Simulation summary

| compound | theory | remark | 0 K thermochemical threshold energy [eV] |
|---|---|---|---|
| gas-phase dissociative ionization e⁻ + SnEt3Cl → SnEt3 + Cl⁺ + 2 e⁻ | PBE0-D3(BJ)//ωB97X-D3(BJ) | not checked against measurements | 17.22 |